Computed values

A suspended 1.21 nm diameter [100]-oriented nanowire of NbP in I41md (24 atoms per repeat, as Nb12P12) was studied in PBEsol on rescaled r²SCAN geometries (remark: functionals differ widely on its moments), where its max. site magnetic moment equals 0.43 μB, its algebraically smallest magnetic moment on any atom (largest moment defined as positive) equals -0.15 μB and its sum of local magnetic moments per 24-atom cell equals 0.74 μB.
Within RPBE on rescaled r²SCAN geometries, a freestanding 0.18 nm thick membrane with (100) surface orientation, made of Mo3Si in Pm-3n (1 atomic layer, both faces Mo/Si-terminated) (remark: partly reconstructed from the ideal cut; functionals differ widely on its moments) is found to have a max. site magnetic moment of 0.81 μB, an algebraically smallest magnetic moment on any atom (largest moment defined as positive) of -0.81 μB and a sum of local magnetic moments per 3-atom cell of 0.00 μB.
Cleavage along the (211) plane of ScN in Fm-3m (cut between atomic planes 0.92 Å apart, with Sc and N outermost on both sides) was studied in DFT (r2SCAN), where its largest local moment μ_max for a cleavage gap opened by 1.9 Å without relaxation equals 0.30 μB, its largest local moment μ_max for a cleavage gap opened by 2.6 Å without relaxation equals 0.50 μB, its largest local moment μ_max for a cleavage gap opened by 3.6 Å without relaxation equals 0.58 μB and its largest magnetic moment on any atom after complete rigid separation equals 0.76 μB.
Within RPBE on rescaled r²SCAN geometries, a suspended 0.42 nm diameter [100]-oriented nanowire of ZrSi2 in Cmcm (3 atoms per repeat, as ZrSi2) (remark: another spin state competes) is found to have a max. site magnetic moment of 0.73 μB, an algebraically smallest magnetic moment on any atom (largest moment defined as positive) of -0.01 μB and a sum of local magnetic moments per 3-atom cell of 0.73 μB.
Within PBEsol on rescaled r²SCAN geometries, a suspended 1.18 nm diameter [0001]-oriented nanowire of MoP in P-6m2 (24 atoms per repeat, as Mo12P12) (remark: functionals differ widely on its moments) is found to have a max. site magnetic moment of 0.00 μB.
A free-standing 0.62 nm thick (110) film of Al2Sc in Fd-3m (5 atomic layers, both faces Al-terminated) was studied in PBEsol on rescaled r²SCAN geometries (remark: functionals differ widely on its moments), where its max. site magnetic moment equals 0.00 μB.
A freestanding 1.13 nm thick membrane with (10-10) surface orientation, made of VSi2 in P6222 (17 atomic layers, both faces Si-terminated and cut 0.64 Å above the next Si layer) was studied in DFT (r2SCAN) (remark: magnetic here, unlike the bulk, perhaps spuriously; functionals differ widely on its moments), where its max. site magnetic moment equals 0.45 μB, its algebraically smallest magnetic moment on any atom (largest moment defined as positive) equals -0.02 μB and its sum of local magnetic moments per 26-atom cell equals 2.36 μB.
A suspended 0.82 nm diameter [10-10]-oriented nanowire of Ta2N in P-3m1 (21 atoms per repeat, as Ta14N7) was studied in PBEsol on rescaled r²SCAN geometries, where its max. site magnetic moment equals 0.14 μB, its algebraically smallest magnetic moment on any atom (largest moment defined as positive) equals -0.03 μB and its sum of local magnetic moments per 21-atom cell equals 0.31 μB.
Within DFT (r2SCAN), a freestanding 1.17 nm thick membrane with (10-10) surface orientation, made of Ru in P63/mmc (10 atomic layers, both faces Ru-terminated and cut 0.78 Å above the next layer, with 8.7 H atoms/nm² adsorbed in an ordered layer on the top face) (remark: magnetic here, unlike the bulk, perhaps spuriously; functionals differ widely on its moments) is found to have a max. site magnetic moment of 0.46 μB, an algebraically smallest magnetic moment on any atom (largest moment defined as positive) of -0.23 μB and a sum of local magnetic moments per 11-atom cell of 0.09 μB.
Cleavage along the (010) plane of IrSi in Pnma (MnP-type structure, axes b < a < c, cut between atomic planes 1.63 Å apart, with Ir and Si outermost on both sides) was studied in DFT (r2SCAN) (remark: r2SCAN probably overstates the clean faces' magnetism), where its largest local moment μ_max for a cleavage gap opened by 2.6 Å without relaxation equals 0.19 μB, its largest local moment μ_max for a cleavage gap opened by 3.6 Å without relaxation equals 0.24 μB and its largest magnetic moment on any atom after complete rigid separation equals 0.25 μB.